r²SCAN+rVV10 run on SiO2(101) (α-cristobalite, 4.9 single silanols/nm²), gain peak (mostly the antisymmetric N-C stretch of CH3 bonded to N) in the infrared difference spectrum (after less before, reacting groups only, field normal to the surface, 20 cm-1 line width) of the step O-Mo(NMe2)3* → O-MoH(NMe2)2* + MeN=CH2 (earlier: Mo(NMe2)4 binds at O-H and loses NMe2 as HNMe2), computational cell 1.6 nm² in area (remark: not checked against measurements; the product may have lower forms) finished: per-cell gain in infrared absorption intensity, given as that of one equally tall line = 15 km/mol